Relaxed structures from a DFT study of interstitial C near the interface of Al2O3 on 4H-SiC(0001)

They can include metastable forms and reference structures, such as a clean host or a free molecule. Learned potentials proposed many of the starting structures, and made any amorphous part.

A periodic cell (Al50C76H4O81Si75), relaxed in r2SCAN:
286
Lattice="11.0974 0 0 -0.4268 11.0892 0 0.2194 0.2714 24.2736" pbc="T T T"
C 8.189 0.783 0.142
C 0.444 8.156 0.145
C 2.647 10.486 0.094
C 10.308 3.076 0.221
C 7.308 3.739 0.221
C 4.279 4.43 0.18
C 6.489 6.646 0.228
C 5.606 9.611 0.17
C 0.088 0.077 0.324
C 5.174 1.507 0.313
C 3.43 7.504 0.251
C 8.692 8.908 0.269
C 2.21 2.328 0.355
C 1.286 5.208 0.367
C 9.459 5.989 0.446
Si 1.004 9.875 0.599
Si 6.482 0.251 0.805
Si 8.595 2.512 0.803
Si 5.601 3.257 0.845
Si 4.742 6.177 0.763
Si 1.709 6.973 0.846
Si 6.905 8.389 0.795
Si 3.473 1.047 0.939
Si 0.451 1.855 0.888
Si 7.73 5.443 0.913
Si 3.933 9.197 0.864
Si 9.017 10.666 0.883
Si 2.634 4.033 1.001
Si 9.934 7.716 1.005
Si 10.693 4.74 1.058
C 1.384 9.542 2.326
C 6.418 0.282 2.73
C 8.562 2.52 2.739
C 4.738 6.191 2.709
C 6.923 8.419 2.722
C 3.414 1.023 2.799
C 0.412 1.94 2.777
C 5.583 3.247 2.754
C 2.612 3.965 2.849
C 7.721 5.462 2.8
C 1.768 6.791 2.763
C 3.955 9.141 2.759
C 8.962 10.678 2.789
C 10.677 4.775 2.891
C 9.898 7.733 2.873
C 0.553 10.258 3.12
Si 9.829 1.32 3.413
Si 6.86 2.01 3.373
Si 3.897 2.747 3.429
Si 8.973 4.228 3.446
Si 6.01 4.971 3.395
Si 3.065 5.665 3.423
Si 8.165 7.187 3.424
Si 5.219 7.903 3.363
Si 2.316 8.434 3.373
Si 7.261 10.159 3.393
Si 4.288 10.871 3.409
Si 1.662 0.783 3.458
Si 0.871 3.577 3.472
Si 0.05 6.475 3.482
Si 10.132 9.437 3.608
C 1.722 0.59 5.335
C 9.837 1.289 5.32
C 6.851 2.012 5.287
C 3.877 2.755 5.319
C 0.881 3.517 5.35
C 8.98 4.231 5.335
C 5.997 4.975 5.297
C 3.028 5.714 5.318
C 8.128 7.188 5.319
C 5.156 7.925 5.278
C 2.155 8.65 5.256
C 7.261 10.151 5.298
C 4.28 10.888 5.301
C 0.026 6.466 5.36
C 10.186 9.406 5.442
Si 6.415 0.29 5.926
Si 3.44 1.038 5.945
Si 8.547 2.511 5.947
Si 5.585 3.252 5.931
Si 7.699 5.467 5.943
Si 4.732 6.209 5.938
Si 6.849 8.425 5.938
Si 3.865 9.156 5.915
Si 0.86 9.906 5.882
Si 0.438 1.794 5.968
Si 2.598 3.992 5.952
Si 10.689 4.737 5.969
Si 1.739 6.94 5.954
Si 9.816 7.678 5.995
Si 8.945 10.663 5.983
C 6.415 0.288 7.815
C 3.44 1.035 7.825
C 0.451 1.774 7.845
C 8.543 2.512 7.838
C 5.586 3.259 7.821
C 2.594 3.99 7.837
C 10.691 4.727 7.85
C 7.71 5.477 7.828
C 4.728 6.213 7.829
C 1.739 6.939 7.837
C 6.847 8.427 7.827
C 3.862 9.161 7.816
C 0.888 9.894 7.797
C 9.834 7.684 7.856
C 8.966 10.663 7.852
Si 5.15 1.531 8.444
Si 10.701 11.122 8.445
Si 8.106 0.788 8.472
Si 2.168 2.266 8.465
Si 10.255 2.995 8.464
Si 7.284 3.77 8.476
Si 4.305 4.486 8.458
Si 1.307 5.214 8.474
Si 9.412 5.97 8.482
Si 6.436 6.7 8.478
Si 3.444 7.439 8.465
Si 0.453 8.171 8.461
Si 8.549 8.924 8.471
Si 5.568 9.653 8.471
Si 2.583 10.4 8.454
C 5.153 1.544 10.315
C 10.247 2.979 10.344
C 9.432 5.988 10.347
C 8.548 8.93 10.345
C 10.708 11.106 10.33
C 8.092 0.778 10.364
C 2.176 2.271 10.374
C 7.296 3.791 10.393
C 4.306 4.48 10.354
C 1.308 5.197 10.379
C 6.443 6.696 10.367
C 3.435 7.434 10.364
C 0.463 8.157 10.358
C 5.56 9.646 10.381
C 2.588 10.413 10.364
Si 0.453 1.751 10.92
Si 8.529 2.5 10.922
Si 5.597 3.258 10.946
Si 8.976 10.651 10.928
Si 6.38 0.287 10.998
Si 3.466 1.054 10.972
Si 2.603 3.994 10.965
Si 10.671 4.72 10.968
Si 4.739 6.211 10.966
Si 1.731 6.912 10.979
Si 9.838 7.714 10.979
Si 6.849 8.416 11.023
Si 3.852 9.156 10.971
Si 0.887 9.875 10.964
Si 7.763 5.532 11.063
H 0.485 1.698 12.395
H 4.699 6.185 12.459
O 6.161 0.335 12.629
O 3.611 1.139 12.65
O 8.415 2.451 12.583
O 5.584 3.184 12.617
O 2.752 4.006 12.646
O 10.577 4.667 12.552
O 1.818 6.865 12.643
O 9.738 7.892 12.633
O 6.891 8.283 12.623
O 3.727 9.244 12.627
O 0.874 9.684 12.611
O 9.066 10.737 12.562
O 7.987 5.696 12.695
Al 4.236 10.821 13.496
Al 3.98 2.883 13.584
Al 8.107 7.433 13.576
Al 9.338 4.115 13.675
Al 2.009 8.486 13.681
Al 10.172 9.438 13.703
Al 9.562 1.05 13.768
Al 6.89 2.364 13.77
Al 2.547 5.428 13.933
O 10.315 2.629 14.148
O 10.49 11.131 14.42
O 7.954 1.03 14.614
O 5.122 1.933 14.648
O 7.724 3.771 14.612
O 8.7 8.917 14.627
O 2.717 10.157 14.616
O 3.924 4.392 14.737
O 2.878 7.091 14.731
O 0.474 8.751 14.782
O 2.044 1.712 14.867
Al 1.107 11.081 14.872
O 1.257 4.569 14.964
Al 0.702 2.823 15.055
O 9.751 5.241 15.063
O 5.162 10.442 15.143
O 7.614 6.832 15.254
Al 7.924 5.145 15.74
Al 6.687 11.176 15.786
Al 0.13 5.51 15.979
Al 3.836 9.612 16.078
Al 8.156 8.393 16.231
Al 4.739 1.385 16.266
Al 4.437 4.405 16.42
Al 2.849 7.166 16.489
O 10.967 2.398 16.634
O 0.984 6.895 16.642
Al 0.386 8.625 16.606
O 0.603 10.685 16.614
O 6.227 4.394 16.758
O 4.54 7.99 16.818
O 6.398 1.382 16.899
O 2.325 8.887 16.865
O 7.394 10.025 16.902
O 3.486 11.119 17.042
O 4.052 2.786 17.143
O 9.717 8.469 17.154
O 8.867 5.061 17.327
O 3.252 5.54 17.268
Al 0.24 0.948 17.555
O 0.33 4.717 17.635
Al 6.855 2.953 17.683
Al 10.027 3.574 17.742
O 7.304 7.455 17.725
Al 1.928 10.454 17.868
O 8.53 2.61 18.064
Al 5.633 7.771 18.202
O 1.85 1.117 18.367
Al 1.866 5.19 18.403
Al 8.646 6.476 18.366
O 9.672 11.229 18.548
Al 3.275 2.138 18.587
O 0.595 9.076 18.62
Al 7.142 10.31 18.684
O 5.558 9.487 18.839
Al 9.914 9.071 18.975
O 10.612 2.637 19.233
O 2.367 3.579 19.198
Al 9.153 1.464 19.398
O 6.186 3.458 19.351
O 9.831 7.239 19.42
O 2.698 10.032 19.376
O 4.598 1.205 19.486
O 5.375 6.449 19.512
O 7.377 0.809 19.555
O 8.21 9.307 19.624
Al 4.335 10.48 19.635
O 1.693 6.447 19.678
O 8.143 5.509 19.775
Al 1.804 8.413 19.82
Al 6.484 5.109 19.948
Al 0.992 2.863 20.098
Al 5.939 2.051 20.451
O 3.427 8.13 20.543
Al 9.438 6.278 20.922
O 1.509 1.399 21.014
O 10.243 9.698 20.967
Al 4.446 6.894 21.06
O 9.633 1.162 21.207
O 0.665 4.195 21.179
Al 1.509 5.814 21.425
Al 8.547 9.189 21.419
O 4.627 10.278 21.364
Al 11.176 0.278 21.494
O 1.409 9.044 21.517
O 4.448 2.624 21.572
O 3.421 5.49 21.604
O 11.024 6.824 21.723
O 8.309 7.399 21.725
O 7.219 2.332 21.799
O 6.453 5.14 21.787
O 5.759 7.862 21.852
Al 3.013 1.511 22.039
O 9.245 4.691 22.024
Al 3.089 9.348 21.965
O 7.314 10.362 21.98
Al 8.282 0.943 22.396
Al 7.66 3.95 22.53
Al 0.004 8.498 22.488
Al 5.802 9.586 22.476
Al 3.953 4.092 22.617
Al 6.909 6.775 22.575
Al 10.84 4.204 22.734
O 2.903 11.039 22.834
O 3.54 8.049 23.091
O 9.392 9.164 23.128
O 0.439 0.389 23.151
O 2.616 2.834 23.154
O 1.228 5.237 23.216
H 5.368 1.768 23.492
H 9.727 6.322 23.632

A periodic cell (Al50C76H4O81Si75, charge +2), relaxed in r2SCAN:
286
Lattice="11.0974 0 0 -0.4268 11.0892 0 0.2194 0.2714 24.2736" pbc="T T T"
C 8.173 0.777 0.134
C 0.429 8.139 0.141
C 5.614 9.613 0.121
C 10.318 3.059 0.215
C 7.311 3.724 0.208
C 4.285 4.414 0.167
C 6.491 6.636 0.205
C 3.44 7.488 0.213
C 2.625 10.457 0.166
C 5.162 1.49 0.317
C 2.218 2.306 0.349
C 1.291 5.189 0.321
C 8.682 8.895 0.253
Si 0.844 9.887 0.253
C 0.014 0.102 0.428
C 9.459 5.971 0.424
Si 4.749 6.163 0.737
Si 6.477 0.245 0.791
Si 8.597 2.505 0.796
Si 5.605 3.247 0.839
Si 1.718 6.951 0.771
Si 6.897 8.379 0.768
Si 3.964 9.18 0.805
Si 0.464 1.861 0.886
Si 7.729 5.431 0.894
Si 8.956 10.654 0.878
Si 3.473 1.044 0.968
Si 2.641 4.026 0.98
Si 10.702 4.728 1.031
Si 9.91 7.691 0.983
C 6.462 0.284 2.716
C 8.588 2.515 2.729
C 5.59 3.249 2.744
C 4.739 6.203 2.686
C 1.756 6.85 2.654
C 6.93 8.428 2.697
C 3.978 9.184 2.659
C 3.443 1.012 2.82
C 0.48 1.77 2.783
C 2.612 3.974 2.83
C 7.73 5.464 2.781
C 9.902 7.715 2.842
C 9.036 10.66 2.772
C 10.71 4.728 2.867
Si 2.388 8.474 3.184
Si 5.227 7.919 3.329
Si 9.846 1.307 3.416
Si 6.878 2.019 3.368
Si 3.905 2.758 3.432
Si 8.985 4.231 3.433
Si 6.017 4.978 3.383
Si 3.059 5.695 3.387
Si 0.066 6.466 3.439
Si 8.166 7.193 3.405
C 1.057 9.767 3.419
Si 7.3 10.155 3.386
Si 4.334 10.885 3.393
Si 1.747 0.587 3.516
Si 0.898 3.506 3.465
Si 10.251 9.427 3.516
C 1.457 9.381 4.827
C 2.443 8.425 5.031
C 5.204 7.933 5.249
C 9.818 1.339 5.317
C 6.843 2.039 5.277
C 3.881 2.77 5.314
C 0.87 3.584 5.337
C 8.983 4.271 5.319
C 6.007 4.995 5.281
C 3.047 5.701 5.288
C 0.051 6.529 5.322
C 8.148 7.218 5.297
C 7.221 10.187 5.283
C 4.255 10.896 5.288
C 1.675 0.748 5.385
C 10.089 9.499 5.384
Si 6.391 0.327 5.923
Si 8.532 2.557 5.946
Si 5.585 3.28 5.929
Si 2.6 4 5.948
Si 7.704 5.5 5.933
Si 4.746 6.222 5.922
Si 6.875 8.45 5.928
Si 3.968 9.158 5.927
Si 3.427 1.074 5.967
Si 0.396 1.913 5.989
Si 10.683 4.797 5.954
Si 1.776 6.884 5.952
Si 9.824 7.737 5.968
Si 8.868 10.73 5.971
Si 0.559 10.24 6.087
C 6.4 0.326 7.807
C 3.432 1.075 7.832
C 8.53 2.557 7.832
C 5.578 3.295 7.813
C 2.587 4.027 7.829
C 10.684 4.779 7.833
C 7.705 5.517 7.813
C 4.723 6.247 7.809
C 1.738 6.987 7.816
C 9.829 7.736 7.828
C 6.842 8.464 7.812
C 3.848 9.193 7.802
C 8.947 10.71 7.844
C 0.427 1.832 7.859
C 0.849 9.959 7.864
Si 11.079 0.111 8.505
Si 8.087 0.835 8.476
Si 5.143 1.573 8.45
Si 2.155 2.31 8.477
Si 10.235 3.053 8.473
Si 7.274 3.812 8.476
Si 4.3 4.522 8.454
Si 1.299 5.25 8.472
Si 9.403 6.017 8.47
Si 6.431 6.736 8.469
Si 3.444 7.469 8.463
Si 0.435 8.205 8.461
Si 8.539 8.968 8.468
Si 5.567 9.691 8.47
Si 2.58 10.448 8.462
C 5.146 1.582 10.315
C 10.235 3.026 10.345
C 4.299 4.518 10.346
C 9.424 6.032 10.334
C 0.456 8.194 10.348
C 8.542 8.971 10.338
C 8.081 0.818 10.363
C 2.168 2.309 10.377
C 7.288 3.831 10.387
C 1.3 5.236 10.371
C 6.434 6.735 10.351
C 3.428 7.47 10.352
C 5.553 9.683 10.37
C 2.581 10.448 10.36
C 10.69 11.158 10.364
Si 0.443 1.807 10.94
Si 8.52 2.542 10.927
Si 5.592 3.297 10.946
Si 8.957 10.688 10.945
Si 6.371 0.324 10.999
Si 3.46 1.091 10.977
Si 2.598 4.033 10.966
Si 10.659 4.764 10.968
Si 4.734 6.249 10.961
Si 1.725 6.949 10.977
Si 9.829 7.752 10.976
Si 6.842 8.452 11.017
Si 3.848 9.19 10.969
Si 0.88 9.912 10.971
Si 7.752 5.574 11.055
H 0.484 1.766 12.412
H 4.699 6.227 12.451
O 6.157 0.36 12.628
O 8.416 2.484 12.583
O 5.584 3.214 12.613
O 2.752 4.036 12.641
O 10.563 4.7 12.55
O 1.813 6.899 12.634
O 9.732 7.923 12.625
O 6.883 8.323 12.614
O 3.728 9.274 12.621
O 0.875 9.71 12.611
O 9.049 10.76 12.574
O 3.607 1.166 12.65
O 7.964 5.744 12.68
Al 4.233 10.846 13.499
Al 3.99 2.908 13.582
Al 8.09 7.454 13.568
Al 9.351 4.115 13.685
Al 2.011 8.497 13.681
Al 10.165 9.45 13.708
Al 9.564 1.06 13.786
Al 6.889 2.381 13.769
Al 2.546 5.433 13.943
O 10.323 2.636 14.157
O 10.486 11.136 14.432
O 7.956 1.047 14.617
O 5.135 1.952 14.642
O 7.727 3.785 14.604
O 8.692 8.93 14.624
O 2.722 10.161 14.625
O 3.927 4.401 14.733
O 2.875 7.095 14.727
O 0.478 8.768 14.779
O 2.047 1.703 14.882
Al 1.104 11.077 14.879
O 1.26 4.564 14.97
Al 0.711 2.816 15.068
O 9.752 5.251 15.065
O 7.613 6.84 15.249
O 5.15 10.486 15.166
Al 7.928 5.153 15.731
Al 6.703 11.181 15.789
Al 0.131 5.502 15.983
Al 3.831 9.615 16.085
Al 4.758 1.361 16.249
Al 8.159 8.387 16.223
Al 4.448 4.395 16.413
Al 2.853 7.157 16.487
O 10.97 2.381 16.648
O 0.986 6.888 16.639
Al 0.393 8.614 16.593
O 0.61 10.684 16.63
O 6.236 4.394 16.76
O 4.543 7.994 16.813
O 6.412 1.376 16.91
O 2.326 8.88 16.875
O 7.402 10.021 16.903
O 4.062 2.77 17.12
O 9.725 8.462 17.141
O 3.486 11.119 17.075
O 8.866 5.03 17.323
O 3.261 5.529 17.265
Al 0.241 0.934 17.567
O 0.334 4.699 17.641
Al 6.879 2.954 17.668
O 7.316 7.444 17.723
Al 10.036 3.554 17.753
Al 1.923 10.439 17.883
O 8.546 2.585 18.09
Al 5.644 7.761 18.184
O 1.839 1.11 18.422
Al 1.881 5.153 18.393
Al 8.645 6.446 18.355
Al 3.3 2.113 18.558
O 0.595 9.058 18.629
O 9.69 11.2 18.578
Al 7.155 10.297 18.681
O 5.571 9.474 18.849
Al 9.912 9.03 18.941
O 2.397 3.546 19.2
O 10.627 2.599 19.257
O 6.2 3.433 19.342
Al 9.184 1.44 19.418
O 9.835 7.209 19.404
O 2.693 10.015 19.395
O 4.617 1.193 19.482
O 5.385 6.427 19.49
O 7.412 0.788 19.592
O 8.223 9.286 19.615
Al 4.333 10.477 19.6
O 1.701 6.413 19.671
O 8.148 5.483 19.77
Al 1.803 8.376 19.802
Al 6.488 5.084 19.926
Al 1.038 2.782 20.086
Al 5.988 2.017 20.425
O 3.425 8.095 20.527
Al 9.443 6.242 20.898
Al 4.458 6.861 21.021
O 10.255 9.621 20.988
O 1.54 1.333 21.094
O 0.696 4.125 21.165
O 9.731 1.096 21.302
Al 1.53 5.751 21.391
Al 8.535 9.157 21.397
O 4.593 10.292 21.354
O 1.413 9.043 21.521
Al 10.828 11.259 21.496
O 4.497 2.576 21.59
O 3.443 5.455 21.587
O 11.04 6.776 21.706
O 8.325 7.369 21.72
O 7.263 2.311 21.786
O 6.454 5.119 21.776
O 5.765 7.854 21.818
Al 3.108 9.307 21.917
O 9.261 4.66 22.013
O 7.316 10.346 21.956
Al 3.096 1.461 22.056
Al 8.295 0.916 22.389
Al -0.023 8.443 22.428
Al 5.801 9.578 22.431
Al 7.671 3.934 22.511
Al 6.908 6.759 22.548
Al 3.986 4.065 22.599
Al 10.854 4.159 22.701
O 2.92 10.976 22.93
O 3.555 8.038 23.06
O 9.376 9.148 23.12
O 2.653 2.784 23.158
O 1.243 5.184 23.184
O 0.26 11.074 23.232
H 5.354 1.756 23.496
H 9.729 6.293 23.61

A periodic cell (Al50C76H4O81Si75, charge +2), relaxed in r2SCAN:
286
Lattice="11.0974 0 0 -0.4268 11.0892 0 0.2194 0.2714 24.2736" pbc="T T T"
C 8.159 0.78 0.118
C 0.368 8.252 0.132
C 10.301 3.048 0.194
C 7.301 3.736 0.21
C 4.276 4.43 0.17
C 1.263 5.178 0.233
C 6.467 6.647 0.227
C 5.557 9.616 0.176
C 0.037 0.08 0.3
C 5.162 1.51 0.32
C 3.401 7.502 0.317
C 8.634 8.912 0.257
C 2.573 10.474 0.281
C 2.203 2.328 0.378
C 9.441 5.974 0.411
Si 1.62 6.994 0.474
Si 6.472 0.257 0.797
Si 8.585 2.5 0.78
Si 5.601 3.261 0.841
Si 4.735 6.168 0.76
Si 6.862 8.394 0.79
Si 0.445 1.831 0.874
Si 7.714 5.437 0.892
Si 3.902 9.215 0.901
Si 0.866 9.903 0.873
Si 8.98 10.675 0.858
Si 3.481 1.069 0.985
Si 2.635 4.055 0.973
Si 10.673 4.71 0.99
Si 9.865 7.7 0.954
C 1.245 6.793 2.343
C 6.482 0.299 2.724
C 8.589 2.498 2.72
C 4.788 6.221 2.716
C 6.891 8.445 2.718
C 3.471 1.057 2.834
C 0.489 1.805 2.776
C 5.6 3.263 2.756
C 2.612 4.044 2.841
C 10.678 4.675 2.845
C 7.74 5.463 2.787
C 9.822 7.725 2.824
C 3.939 9.245 2.784
C 0.922 9.913 2.784
C 9.028 10.661 2.761
C 2.204 7.114 3.104
Si 1.749 0.577 3.431
Si 9.866 1.296 3.405
Si 6.891 2.021 3.377
Si 3.916 2.776 3.444
Si 8.963 4.19 3.436
Si 6.056 4.972 3.406
Si 8.111 7.207 3.419
Si 5.204 7.958 3.391
Si 10.295 9.442 3.442
Si 7.322 10.164 3.393
Si 4.379 10.951 3.433
Si 0.906 3.503 3.476
Si 10.879 6.383 3.494
Si 2.295 8.934 3.549
Si 3.258 5.62 3.556
C 1.761 0.559 5.317
C 9.873 1.301 5.302
C 6.887 2.03 5.284
C 3.904 2.776 5.325
C 0.917 3.511 5.344
C 9.011 4.241 5.32
C 6.031 4.994 5.301
C 0.057 6.467 5.317
C 8.158 7.21 5.307
C 5.18 7.949 5.294
C 10.305 9.438 5.32
C 7.314 10.162 5.29
C 4.337 10.913 5.315
C 3.075 5.719 5.381
C 2.203 8.723 5.376
Si 6.472 0.309 5.941
Si 8.583 2.518 5.949
Si 5.62 3.266 5.944
Si 7.738 5.483 5.949
Si 6.888 8.447 5.948
Si 9.013 10.668 5.942
Si 3.475 1.048 5.952
Si 0.478 1.783 5.961
Si 2.623 3.983 5.989
Si 10.72 4.726 5.971
Si 4.789 6.234 5.981
Si 1.771 6.966 5.965
Si 9.861 7.72 5.954
Si 3.933 9.195 5.98
Si 0.896 9.942 5.984
C 6.457 0.302 7.817
C 3.473 1.049 7.825
C 0.488 1.782 7.835
C 8.581 2.524 7.829
C 5.619 3.274 7.821
C 10.726 4.742 7.838
C 7.745 5.492 7.821
C 4.764 6.23 7.847
C 1.766 6.955 7.834
C 9.874 7.71 7.817
C 6.882 8.442 7.826
C 0.914 9.915 7.846
C 9.016 10.666 7.819
C 2.624 4.001 7.852
C 3.905 9.184 7.851
Si 8.15 0.796 8.465
Si 5.187 1.545 8.451
Si 2.199 2.275 8.48
Si 10.29 3.006 8.463
Si 7.321 3.782 8.479
Si 4.339 4.498 8.473
Si 1.337 5.227 8.484
Si 9.447 5.991 8.469
Si 6.476 6.716 8.49
Si 3.476 7.456 8.485
Si 0.48 8.184 8.477
Si 8.587 8.94 8.465
Si 5.613 9.671 8.494
Si 2.62 10.422 8.486
Si 10.726 11.143 8.469
C 5.184 1.557 10.315
C 10.279 2.994 10.337
C 9.464 6.008 10.331
C 8.582 8.945 10.335
C 10.734 11.125 10.343
C 8.128 0.789 10.352
C 2.206 2.284 10.377
C 7.328 3.804 10.385
C 4.335 4.495 10.357
C 1.337 5.212 10.377
C 6.475 6.71 10.367
C 3.463 7.449 10.373
C 0.49 8.168 10.36
C 5.596 9.662 10.388
C 2.618 10.429 10.379
Si 0.483 1.77 10.933
Si 8.56 2.511 10.921
Si 5.628 3.273 10.949
Si 9.003 10.664 10.936
Si 6.414 0.303 11.005
Si 3.497 1.071 10.984
Si 2.631 4.009 10.971
Si 10.698 4.736 10.964
Si 4.772 6.225 10.976
Si 1.757 6.925 10.99
Si 9.865 7.728 10.985
Si 6.883 8.43 11.024
Si 3.887 9.172 10.987
Si 0.914 9.887 10.977
Si 7.795 5.545 11.058
H 0.517 1.726 12.405
O 10.594 4.687 12.544
H 4.739 6.201 12.466
O 6.189 0.355 12.632
O 8.432 2.456 12.574
O 5.609 3.205 12.613
O 2.773 4.023 12.645
O 1.835 6.875 12.647
O 9.755 7.903 12.633
O 6.917 8.293 12.619
O 3.767 9.264 12.634
O 0.893 9.68 12.615
O 9.076 10.745 12.566
O 3.638 1.158 12.655
O 8.016 5.704 12.686
Al 4.254 10.839 13.497
Al 4.006 2.91 13.589
Al 8.124 7.439 13.578
Al 9.356 4.131 13.672
Al 2 8.492 13.703
Al 10.18 9.445 13.715
Al 9.579 1.06 13.774
Al 6.909 2.373 13.771
Al 2.557 5.441 13.943
O 10.335 2.643 14.128
O 10.511 11.14 14.413
O 7.974 1.039 14.619
O 5.154 1.962 14.645
O 7.743 3.779 14.606
O 8.701 8.927 14.628
O 2.711 10.164 14.616
O 3.941 4.414 14.733
O 2.877 7.105 14.74
O 0.464 8.739 14.791
O 2.067 1.735 14.871
Al 1.118 11.113 14.893
Al 0.714 2.834 15.049
O 1.268 4.58 14.965
O 9.76 5.257 15.058
O 7.616 6.835 15.248
O 5.149 10.486 15.156
Al 7.933 5.15 15.736
Al 6.699 11.184 15.783
Al 0.136 5.514 15.98
Al 3.819 9.631 16.078
Al 4.76 1.379 16.248
Al 8.144 8.387 16.222
Al 4.456 4.414 16.414
Al 2.849 7.177 16.496
O 10.956 2.39 16.611
Al 0.379 8.619 16.609
O 0.596 10.717 16.628
O 0.988 6.891 16.664
O 6.245 4.406 16.761
O 4.533 8.022 16.824
O 6.415 1.382 16.906
O 2.308 8.899 16.863
O 7.364 10.012 16.906
O 3.471 11.141 17.046
O 4.08 2.788 17.126
O 9.703 8.455 17.149
O 8.882 5.059 17.324
O 3.271 5.549 17.265
Al 0.226 0.974 17.59
O 0.339 4.696 17.631
Al 6.858 2.96 17.679
Al 10.034 3.563 17.724
O 7.296 7.447 17.724
Al 1.916 10.462 17.864
O 8.531 2.621 18.096
Al 5.633 7.782 18.192
O 1.848 1.129 18.411
Al 1.878 5.176 18.378
Al 8.65 6.477 18.357
O 9.654 11.185 18.549
Al 3.307 2.128 18.559
O 0.566 9.085 18.623
Al 7.109 10.315 18.679
Al 9.878 9.091 18.941
O 5.54 9.476 18.9
O 10.663 2.537 19.169
O 2.408 3.572 19.185
Al 9.149 1.445 19.387
O 6.168 3.457 19.35
O 9.812 7.256 19.43
O 2.694 9.992 19.353
O 4.606 1.188 19.479
O 5.36 6.459 19.508
O 7.365 0.81 19.569
O 8.176 9.308 19.614
O 1.679 6.435 19.655
Al 4.303 10.476 19.657
O 8.135 5.51 19.77
Al 1.769 8.418 19.812
Al 6.475 5.112 19.925
Al 1.044 2.79 20.037
Al 5.943 2.036 20.431
O 3.351 8.107 20.621
Al 9.417 6.29 20.917
Al 4.408 6.863 21.02
O 10.185 9.694 20.996
O 1.525 1.359 21.054
O 0.623 4.141 21.091
O 9.624 1.173 21.203
Al 1.47 5.767 21.356
Al 8.478 9.186 21.393
O 4.491 10.317 21.433
Al 11.161 0.272 21.49
O 1.353 9.123 21.496
O 4.44 2.548 21.603
O 3.405 5.452 21.587
O 11.019 6.845 21.74
O 8.251 7.395 21.711
O 7.202 2.337 21.797
O 6.423 5.143 21.779
O 5.66 7.87 21.9
O 9.23 4.68 22.015
Al 3.01 9.322 22.013
O 7.246 10.37 21.961
Al 3.009 1.43 22.108
Al 8.257 0.945 22.367
Al -0.071 8.579 22.427
Al 7.638 3.956 22.507
Al 5.741 9.609 22.473
Al 3.95 4.053 22.588
Al 6.853 6.781 22.562
Al 10.813 4.098 22.65
O 2.762 10.951 23.044
O 1.213 5.103 23.122
O 3.386 7.998 23.148
O 9.305 9.155 23.122
O 0.379 0.336 23.153
O 2.634 2.793 23.185
H 5.354 1.778 23.499
H 9.716 6.285 23.596
